Computed values

interstitial H in amorphous InGaZnO4 of low density (5.24 g/cm³), mean over 4 sites with 2 In around the site
functional: HSE
remark: a learned potential made the glass; not checked against measurements; in r2SCAN it would probably ionise first at some sites
lowest elementary-step migration energy of metal-bound H to another metal, charge -1: 0.77 eV